Calculated properties

Vacancy-trapped fluorine in rhodium metal (Rh) (Fm3̄m) (F next to 9 Rh) was studied in r²SCAN+rVV10 on rescaled r²SCAN geometries (remark: not checked against measurements), where its interstitial F–vacancy binding energy without zero-point correction (positive = attractive) equals 3.44 eV and its F–vacancy binding energy (relative to interstitial F, positive for attraction, with r2SCAN ZPE correction) equals 3.50 eV.
F trapped at a vacancy in Ir (Fm-3m) (F next to 9 Ir) was studied in PBEsol on rescaled r²SCAN geometries (remark: not checked against measurements), where its interstitial F–vacancy binding energy without zero-point correction (positive = attractive) equals 4.40 eV and its F–vacancy binding energy (relative to interstitial F, positive for attraction, with r2SCAN ZPE correction) equals 4.45 eV.
F bound to the Au vacancy in purple gold (AuAl₂) (Fm3̄m) (F next to 2 Al) was studied in r²SCAN (remark: not checked against measurements), where its interstitial F–vacancy binding energy without zero-point correction (positive = attractive) equals 1.90 eV and its E_b of interstitial F to the vacancy (with ZPE, E_b > 0 for attraction) equals 1.91 eV.
Within RPBE on rescaled r²SCAN geometries, F bound to the Pd vacancy in palladium silicide (Pd₂Si) (P6̄2m) (the lowest of the inequivalent Pd sites, F next to 1 Si) (remark: not checked against measurements) is found to have an interstitial F–vacancy binding energy without zero-point correction (positive = attractive) of 0.88 eV and a F–vacancy binding energy (relative to interstitial F, positive for attraction, with r2SCAN ZPE correction) of 0.88 eV.